Computed values

crystal, space group, functional, ε_1 at 633 nm, Im(ε) at 633 nm
YAg₂Al, Fm3̄m, r2SCAN, 4.0, 19
BaSr2SbN, P4/mmm, r²SCAN+rVV10, 10, 5.0
Sc₂ZrS, R3m, r2SCAN, -0.33, 17
CaPtBi, F4̄3m, r²SCAN+rVV10, 2.5, 5.8
Cr₄RhPd, F4̄3m, r2SCAN, 3.3, 29
Nb₂W₆Mo₃, C2/m, r2SCAN, -2.5, 27
Y₄InTe₃, Cmmm, r²SCAN+rVV10, 2.2, 9.2
CaNi₂Sb₂, C2/m, r2SCAN, -2.9, 13
Sc3RuAl2, P4/mmm, r2SCAN, 6.0, 30
Y₄PdCu₃, Pmm2, r2SCAN, -8.1, 12
URh₂Ge₂, I4/mmm, r2SCAN, -0.06, 17
SrIrO₃, C2/c, r2SCAN, 5.7, 8.8
Nb₄SiC₂As, P6̄m2, r2SCAN, -1.7, 21
YPtGa, Pnma, r2SCAN, -2.2, 13
HfCoAl, P-62m, r2SCAN, 11, 29
TaNi₂Te₂Se, P2₁/m, r²SCAN+rVV10, 9.1, 12
La₄Pt₂Ag₅, P2/m, r2SCAN, -5.4, 12
Ca₃Au₄Ga₄, Immm, r2SCAN, -13, 9.6
Zr₄RhCd, P4/mmm, r2SCAN, 2.4, 27
Sr2RhCu2, Immm, r2SCAN, -2.6, 13
Sr₂Pd₃InSn₄, P4̄m2, r2SCAN, -4.6, 13
Ba2IrPdN, P4/mmm, r²SCAN+rVV10, 3.1, 14
MgPd3Zn3, R-3m, r2SCAN, -13, 8.6
RhPd₅Sn₂, Pbam, r2SCAN, -11, 30